Si₀.₉B₀.₀₅Mg₀.₀₅OxNy glass (N/(N+O) = 0.74) | r2SCAN+rVV10 (remark: a learned potential made the glass) | density 2.908 g/cm³ | Young's modulus 203 GPa | mean coordination of the cations 3.99 | mean bond length 1.732 Å | formation energy -1.47 eV/atom
amorphous Si60Ca40 oxide | r2SCAN+rVV10 (remark: a learned potential made the glass) | density 2.747 g/cm³ | Young's modulus 68.1 GPa | mean coordination of the cations 4.87 | mean bond length 2.017 Å | formation energy -3.16 eV/atom
B₀.₆₁Y₀.₃₉O₁.₅ glass | r2SCAN+rVV10 (remark: a learned potential made the glass) | density 3.666 g/cm³ | Young's modulus 81.8 GPa | mean coordination of the cations 4.62 | mean bond length 1.941 Å | formation energy -3.13 eV/atom
SiO₂-MgO glass (46 mol% MgO, balance SiO₂) | r2SCAN+rVV10 (remark: a learned potential made the glass) | density 2.703 g/cm³ | Young's modulus 90.9 GPa | mean coordination of the cations 4.36 | mean bond length 1.830 Å | formation energy -2.99 eV/atom